Simulation summary

According to DD-PBE0 on HSE06 geometries, the hydrogen-vacancy pair (H_i–v_Ga) in wurtzite GaN (charge -1, spin 1/2, about C1 symmetry, nucleus: Ga with 4 N at 1.92 to 1.95 Å, 1.94 Å from the atom with the most spin) (remark: the isotropic part lacks core polarization) has a gallium-69 contact hyperfine constant of -91.2 MHz and an anisotropic part (A∥ − a_iso)/2 of the ⁶⁹Ga hyperfine interaction of 3.34 MHz.
At the PBEsol on HSE06 geometries level, substitutional manganese on the gallium site in β-Ga2O3 in C2/m (charge +1, spin 3/2, on the Ga site with 6 O at a mean 2.00 Å, about Cs symmetry, nucleus: Ga with 6 O at 1.92 to 2.13 Å, 3.1 Å from the atom with the most spin, mean of 2 alike) (remark: the isotropic part lacks core polarization) shows a gallium-69 contact hyperfine constant of 15.1 MHz and an anisotropic part (A∥ − a_iso)/2 of the ⁶⁹Ga hyperfine interaction of 1.05 MHz.
At the DD-PBE0 on HSE06 geometries level, Al on Ga's site next to Zn on Ga's site in InGaZnO4 in P2/m (Ga and Zn ordered in rows, charge 0, spin 1/2, about Cs symmetry, nucleus: Ga with 5 O at 1.88 to 2.19 Å, 4.06 Å from the atom with the most spin, mean of 2 alike) (remark: the isotropic part lacks core polarization) shows a gallium-69 contact hyperfine constant of -4.05 MHz and an anisotropic part (A∥ − a_iso)/2 of the ⁶⁹Ga hyperfine interaction of 0.26 MHz.